compound; space group; system; method; calculated Eg^dir [eV]; E_strained − E_unstrained [meV/atom]; average in-plane stress (σxx + σyy)/2 (tensile > 0) [GPa]
K2CdBr2Cl2; C2/m; -0.75% biaxial strain in the (001) plane; HSE; 4.752; 0.270; -0.186